[DFT-r2SCAN] PbTaF7 (P21/m): elastic tensor component C11 = 76.6 GPa, elastic tensor component C12 = 39.6 GPa, elastic tensor component C13 = 34.4 GPa, elastic tensor component C22 = 95.3 GPa, elastic tensor component C23 = 44.3 GPa, elastic tensor component C33 = 91.1 GPa
[DFT-r2SCAN] PdAg2Zn9 (P-1): elastic tensor component C24 = -3.2 GPa, elastic tensor component C25 = 2.9 GPa, elastic tensor component C26 = 3.6 GPa, elastic tensor component C34 = 5.8 GPa, elastic tensor component C35 = 5.0 GPa, elastic tensor component C36 = -0.8 GPa